Simulation summary

- α-Al2O3 (R-3c), C on O's site, charge 0, spin 1, about C2 symmetry, nucleus: O with 4 Al at 1.86 to 1.98 Å, 2.74 Å from the atom with the most spin, mean of 2 alike: r²SCAN on HSE06 geometries ¹⁷O CQ 2.14 MHz, N↑ − N↓ in the atom's Voronoi cell 0.041 electrons